DFT results

Mn2Cr2Ge2C [#139]
functional: r2SCAN+rVV10
net magnetic moment: 0.00 μB/atom